Calculated properties

| formula | space group | case | theory | remark | electron affinity [eV] |
|---|---|---|---|---|---|
| TlNbOBr4 | #5 | 2D form, 2 layers | DFT-r2SCAN | - | 5.46 |
| (100) Cd2SnSiP4 surface | #82 | 5.8 Å film | MS1 | - | 3.66 |
| Ca2MnI6 | - | neutral I vacancy defect in a sheet, 36-atom cell | DFT-r2SCAN | - | 3.21 |
| Rb2MgCl2Br2 | I4/mmm | (100) surface, 7.5 Å film | vdW-DF-cx | - | 1.48 |
| (10-10) BaPdO3 surface | #186 | 4.9 Å film | DFT-PBEsol | - | 2.28 |
| YSeF | P4/nmm | (101) surface, 10.1 Å film | DFT (LDA) | - | 3.02 |
| (010) SrO2 surface | #71 | 10.9 Å film | r²SCAN+rVV10 | - | 2.10 |
| (001) TlNiO3 surface | #62 | 7.8 Å film | HISS | doubtful | 6.32 |
| ordered Sn0.5Ge0.5Se2 | #11 | 2D form, 2 layers | HSE06+D3 | - | 5.40 |
| (001) Y2Se3 surface | #70 | 18.1 Å film | DFT-PBEsol | - | 3.84 |
| (11-20) Li2SrSe2 surface | #164 | 6.4 Å film | TPSS | - | 2.06 |
| Li2RuSnO6 | Pnn2 | (100) surface, 4.9 Å film | DFT-PBEsol | - | 5.36 |
| (10-10) CaSn2Te3 surface | #164 | 11.6 Å film | DFT-HSE06 | - | 4.04 |
| (110) cubic Rb3Bi surface | - | 12.6 Å film | HISS+SOC | - | 2.32 |
| Pd2GeO6 | C2/m | sheet, 2 layers | r²SCAN+D3(BJ)-ATM | - | 6.49 |
| WMo2Se3Te3 | - | 2D form | DFT (LDA) | doubtful | 3.84 |
| (110) SrPtO3 surface | #63 | 12.2 Å film | DFT-HSE06 | - | 3.82 |
| (010) Cd5SSe2Te2 surface | #8 | 8.8 Å film | HISS | - | 3.82 |
| Mn2NiO8 | #147 | 2D form, 3 layers | DFT-r2SCAN | - | 7.13 |
| (110) HfWO4 surface | #109 | 7.2 Å film | r²SCAN+D3(BJ)-ATM | - | 3.93 |
| Ga5AlP4As2 | Cm | (010) surface, 17.5 Å film | DFT-PBEsol | - | 4.33 |
| (110) RbAgC2 surface | #123 | 18.9 Å film | BLYP | - | 2.21 |
| (11-20) ordered Hg0.2Zn0.8Te surface | #160 | 8.7 Å film | DFT-r2SCAN | - | 3.62 |
| (010) Mg3Se2Te surface | #9 | 6.5 Å film | HISS | - | 2.97 |
| WTiSiC3 | P3m1 | (11-20) surface, 4.7 Å film | r²SCAN+SOC | - | 4.32 |
| (100) PbCd4Te5 surface | #44 | 9.2 Å film | DFT-r2SCAN | - | 3.55 |
| (111) Rb2ZrBr6 surface | #225 | 12.3 Å film | DFT-HSE06 | - | 3.14 |
| (100) Na2CdSiSe4 surface | #121 | 11.2 Å film | DFT-r2SCAN | - | 3.54 |
| KAsF6 | C2/m | (010) surface, 3.8 Å film | r²SCAN+D4 | - | 2.81 |
| (11-20) RaCa2As2 surface | #164 | 7.3 Å film | DFT-HSE06 | - | 2.73 |
| SrCuBiS3 | P21/m | (010) surface, 3.9 Å film | DFT-HSE06 | - | 2.69 |
| Ca3SeC3 | P-6m2 | (11-20) surface, 10.1 Å film | DFT-r2SCAN | - | 2.44 |